AlPdMg5 (space group P4/mmm), Cu-for-Mg substitution (14-fold site), 1/20 substitution by r²SCAN+rVV10 => substitution energy E_sub 0.51 eV
Al3Cu2Ti (space group Pm), neutral Cu vacancy defect (9-fold site), 24-atom host supercell by DFT-r2SCAN => mean outward NN displacement Δr around the defect -0.046 Å, largest displacement magnitude among host-lattice atoms 0.092 Å
Al4CdSb4S(11-20) surface (space group R3m), 4.3 Å slab by DFT-PBEsol => E_surf 0.48 J m⁻²
Ag3RhCa4 (space group R-3m) by DFT-PBEsol => incompressibility 49 GPa
Sr3SiCl2(010) surface (space group Immm), 13.2 Å slab by DFT (LDA) (remark: doubtful: it includes the strain energy of another functional's geometry) => E_surf 0.24 J m⁻²
MoNbTa2Se8 (space group P-6m2), In-for-Nb substitution, 1/4 substitution by r²SCAN+D3(BJ) (remark: doubtful: the cells may differ in a second way, such as a distortion that only some of them made, so their differences needn't come from the stated change) => density of states within about 0.4 eV of the Fermi energy 0.424 states/eV per atom
K2NaInBr4 (space group P2/m) by DFT-HSE06 => calculated largest E_g near the Fermi energy 3.740 eV, calculated energy gap between occupied and unoccupied states 3.740 eV
BaMg3La2 (space group P4/mmm), (101) surface, 11.4 Å film by BEEF-vdW => work function φ 3.04 eV
MgScAu4Al2 (space group R-3m), neutral Au vacancy (next to 4 Al, 6 Au, 3 Mg and 1 Sc), 32-atom cell by mTASK => density of states within about 0.4 eV of the Fermi energy 0.358 states/eV per atom
Sr2Ba5 (space group R-3m) by DFT-PBEsol (remark: without LO-TO splitting) => highest-frequency Γ mode without LO–TO splitting 88 cm^-1
CdBaAsF(100) surface (space group P4/nmm), 13.1 Å slab by WC (remark: doubtful: it includes the strain energy of another functional's geometry) => E_surf 0.76 J m⁻²
Cu4La4O4SSe3 (space group P4mm) by DFT-PBEsol => cell length a 5.658 Å, length of lattice vector c 8.563 Å